We ran RPBE on grain-boundary diffusion of interstitial C along the Σ5 (210)[001] STGB of CsCl-type RuAl (remark: not checked against measurements) and found that its segregation energy referenced to the identical defect in bulk RuAl (negative values favor segregation) is -0.63 eV.